First-principles data

## Ta((CH3)3CN)(HN(CH3)2)(N(CH3)2)N adsorbed on N-terminated ε-TaN(10-11)
rev-vdW-DF2 results
d_max(C-N) within the adsorbate: 1.49 angstrom

## polar orthorhombic (Pca21) Hf0.5Zr0.5O2 with La on 6.25% of the cation sites and compensating vacancies on 1.56% of the O sites, (001) film at 0% biaxial strain, one quasi-random Hf15Zr15La2O63 cell
HSE06 on r2SCAN+rVV10 geometries results
remark: not checked against measurements
computed E_gap (counting any defect levels): 5.0 eV

## bare CoSi2(111), ending in a Si-Co-Si trilayer, C atom (bonded to 3 H and N; one of 2 alike) of intact adsorbed HNMe2, coverage 0.91 per nm²
PBEsol ΔSCF on r2SCAN+rVV10 geometries results
remark: not checked against measurements
core-level C 1s binding-energy shift (relative to C bonded to 3 H and N in gaseous HNMe2, after adding the adsorbate-free surface's work function): -0.25 eV

## the gas-phase reaction SeH(OSiMe3) → Se + SiMe3(OH)
PBE0-D3(BJ) results
remark: not checked against measurements; the products need a change of spin
H_TS − H_reactants at 298 K, single step: 167.3 kJ mol⁻¹
activation entropy ΔS‡ at T = 298 K and p = 1 bar for a single step: -4 J/(mol K)

## amorphous InGaZnO4 with a low mass density of 5.53 g cm⁻³, H atom (of a hydroxyl; nearest O at 0.976 and 2.13 Å; its O has Ga at 1.95 Å (which has 4 O), Ga at 2.17 Å (5 O), Zn at 2.20 Å (5 O)) at interstitial H (charge +1; as a hydroxyl; nearest metals Ga at 2.4 Å, Ga at 2.6 Å, Zn at 2.6 Å, Zn at 2.9 Å and Ga at 3.0 Å)
LAK on r2SCAN geometries results
remark: such values missed their lab check, which had only other elements; a learned potential made the glass
²H QCC (C_Q): 0.267 MHz
asymmetry parameter η of the electric field gradient tensor: 0.04

## gaseous S(OH)(OiPr)⁺, doublet, cation of: hydroxo(isopropoxo)sulfur
ωB97X-D3(BJ) results
shortest centre–ligand S–O bond distance: 1.512 angstrom
longest center-to-ligand S–O distance: 1.581 angstrom
θ(O–S–O): 103 deg

## magnesium oxide, P dopant on an O site (PO), charge +2, spin 1/2, about C2 symmetry, nucleus: O with 1 P at 1.74 Å and 4 Mg at 2.07 to 2.26 Å, 1.74 Å from the atom with the most spin
r2SCAN on HSE06 geometries results
remark: this charge is never the stable one; in a test radical the isotropic part was over 25% off the all-electron value
¹⁷O A_iso: -5.92 MHz
uniaxial hyperfine constant b of the oxygen-17 nucleus (A∥ = a + 2b): -6.92 MHz

## gas-phase electron-impact dissociative ionization C2H3 + e⁻ → CH⁺ + CH2 + 2e⁻, parent molecule: vinyl radical
B2GP-PLYP-D3(BJ)//ωB97X-D3(BJ) results
remark: not checked against measurements
thermochemical onset at 0 K: 17.79 eV

## gaseous VMe3, name: trimethylvanadium
r2SCAN-D4//ωB97X-D3(BJ) results
remark: not checked against measurements
ionisation energy (vertical): 7.65 eV
adiabatic ionization potential with rearrangement of the cation: 6.73 eV
EA_vert: 0.72 eV
adiabatic electron affinity EA_ad: 0.99 eV
negative-ion vertical detachment energy: 1.20 eV

## aqueous half-reaction [CrCl(H2O)5]²⁺ + e⁻ ⇌ [CrCl(H2O)4]⁺ + H2O
r2SCAN-D4/SMD//B3LYP-D4 with no outer waters and a literature proton hydration energy results
remark: the same calculation in ωB97M-V/SMD missed its lab check; the method's mean absolute error on like measurements is 0.26 V
standard potential E° vs. SHE: -0.24 V

## first transition state in the aqueous cleavage of the P-O bond of [PH(O)2-OCH2CH3]⁻ by OH⁻, 3 further explicit waters, etchant at 1 mol/L, associative path; at this point: P-O forms
B3LYP-D4/C-PCM results
remark: continuum solvation is poor at so high a charge
P(central)–O(leaving) bond length: 1.797 angstrom
magnitude of the imaginary vibrational frequency: 160 1/cm
bond-forming P–O distance: 2.022 angstrom
bond angle between the attacking and departing groups: 167 deg

## loss of a C atom from CHC* to the Al-terminated RuAl(100) surface, leaving CH* + C*
RPBE//rev-vdW-DF2 results
activation energy from the adsorbed reactant: 1.80 eV

## reaction Rh(acac)(cod)* + O* → Rh(cyclo[CH2CH2CHCHCH2CHCHCH])(acac)* + OH* on Rh(211), acac: acetylacetonate, cod: 1,5-cyclooctadiene
rev-vdW-DF2 results
remark: further bonds break past the saddle
TS C···H distance (bond cleavage): 1.61 angstrom
transition-state H–O distance for the bond being formed: 1.10 angstrom
imaginary frequency of the transition state (magnitude, rigid slab): 816 1/cm
net Bader charge of the adsorbate at the transition state: -0.75 e
ZPVE correction to the forward barrier height: -0.24 eV

## clean (110) surface of tungsten, reaction [C2H5S]* + Hf(NMe2)4 → NMe2* + [C2H5S]Hf(NMe2)3 (Hf(NMe2)4 = tetrakis(dimethylamido)hafnium) at a full inhibitor layer of diethyl sulfide (bound by Et2S → C2H5S* + C2H5*; 2.7 per nm²), less one molecule per cell,, 1.48 nm² surface unit cell, gas-phase pressure of 10 Pa
transition-state theory on optB88-vdW//r2SCAN+rVV10 results
remark: not checked against measurements; from a constrained structure, not a true saddle; the products lie above the transition state; with estimated vibrations
log10 of the net rate per site in s⁻¹ at 150 °C, for this reaction in the absence of competing ones: -9.6
log10 of the net rate per site in s⁻¹ at 250 °C, for this reaction in the absence of competing ones: -9.1
log10 of the net rate per site in s⁻¹ at 350 °C, for this reaction in the absence of competing ones: -8.7

## β-ZrF4(100) bearing one additional ZrF4 unit, reaction ZrCl2* + F* + SiCl4(g) → ZrCl3* + SiFCl3(g) at the added Zr atom (originally bonded to 6 F), lateral cell area of 1.54 nm²
r2SCAN+rVV10 results
remark: not checked against measurements
ΔE_uptake of the ligand: -0.25 eV

## TiAlN2 (I41/amd, #141)
DFT (r2SCAN) results
frozen-ion bulk modulus K (uniform strain): 278 GPa

## the gas-phase dissociative ionization e⁻ + HfOBr2 → HfBr2 + O⁺ + 2 e⁻
PBE0-D3(BJ)//ωB97X-D3(BJ) results
remark: not checked against measurements
thermochemical onset at 0 K: 21.06 eV

## Ru(0001) with 1.0 F/nm² on the terrace, etch step *RuF3 + *F → RuF4(g) (the Ru is an adatom, and takes F from the terrace), lateral cell area of 1.01 nm²
r2SCAN+rVV10 results
remark: the open-shell product is less sure
zero-point correction to the reaction energy to the separated products: -0.02 eV

## a free-standing (-111) film of 5 cation layers cut from monoclinic (P21/c) ZrO2, at +1.5% biaxial strain, bare
r2SCAN on r2SCAN+rVV10 geometries results
remark: not checked against measurements
surface formation energy (mean of both faces, relative to the equally strained crystal): 1.2 J/m2
energy with respect to strain-free monoclinic bulk (P21/c): 353.7 meV per cation
energy of the equally strained parent crystal relative to the unstrained bulk monoclinic (P21/c) phase: 11.7 meV per cation
abs. face-to-face vacuum-level offset: 0.00 eV

## orthorhombic-phase (100) Hf0.5Zr0.5O2 on top of a-SiO2, O atom (bonded to 2 Zr at 2.04 to 2.25 Å and 2 Hf at 2.24 to 2.28 Å; 2.3 Å from the defect's centre; 2.4 Å into the orthorhombic Hf0.5Zr0.5O2 from the interface) at an O vacancy (charge 0; 3.0 Å into the orthorhombic Hf0.5Zr0.5O2 from the interface) in a stack
r2SCAN ΔSCF on HSE06 geometries results
remark: atoms' shifts narrowly missed their lab check; one small model of the interface; the alloy is an ordered stand-in
ΔBE (O 1s, same atom, with defect minus without): 0.00 eV

## H-terminated Si(001)-(2×1) with one subsurface Ge atom directly below the reaction site, reaction H* + H* → H2(g) (recombinative desorption) at the two atoms of one dimer (Si-H and Si-H), 2.36 nm² slab cell
rev-vdW-DF2//r2SCAN+rVV10 results
remark: r2SCAN+rVV10 missed its lab check on barriers
E_a: 2.51 eV
reverse activation energy from the adsorbed products: 0.62 eV

## CrB-type tantalum monoboride
DFT (r2SCAN) results
remark: not checked against measurements
areal ballistic conductance for transport normal to the (001) plane: 0.560 ×10¹⁵ S/m²
areal ballistic conductance for transport normal to the (100) plane: 0.446 ×10¹⁵ S/m²
areal ballistic conductance for transport normal to the (010) plane: 0.553 ×10¹⁵ S/m²
areal ballistic conductance for transport normal to the (110) plane: 0.463 ×10¹⁵ S/m²
areal ballistic conductance for transport normal to the (101) plane: 0.489 ×10¹⁵ S/m²
areal ballistic conductance for transport normal to the (011) plane: 0.562 ×10¹⁵ S/m²

## Si3N4 on polar-face Al0.25Ga0.75N, N atom (bonded to 1 H at 1.01 Å and 2 Si at 1.68 to 1.72 Å; 3.6 Å from the defect's centre; 3.2 Å into the amorphous Si3N4 from the interface at the metal face (0001) of Al0.25Ga0.75N) at an N vacancy (charge +1; 3.4 Å into the amorphous Si3N4 from the interface at the metal face (0001) of Al0.25Ga0.75N) in a stack
HSE06 ΔSCF results
remark: atoms' shifts narrowly missed their lab check; one small model of the interface
ΔBE (N 1s, same atom, with defect minus without): 0.31 eV

## scandium-doped Hf0.5Zr0.5O2, antipolar orthorhombic phase (Pbca), 6.25% of cation sites doped, 1.56% of oxygen sites vacant as compensation, -2% biaxial strain relative to the polar phase's (111) plane, lowest-energy orientation for this phase, one Hf15Zr15Sc2O63 SQS cell
DFT (PBEsol) results
remark: not checked against measurements
energy referenced to the polar Pca21 film: -15.0 meV per formula unit